DFT results

[r²SCAN] non-crystalline Si4N2O5, Ge substituting for Si, mean over sites, Fermi level at the valence band's top, against Ge and Si (remark: the same calculation in HSE06 failed its lab check in oxides; a learned potential made the glass): defect formation energy (q = +1) = 3.54 eV, defect formation energy (q = 0) = 3.18 eV, defect formation energy (q = -1) = 6.67 eV, defect formation energy (q = -2) = 9.88 eV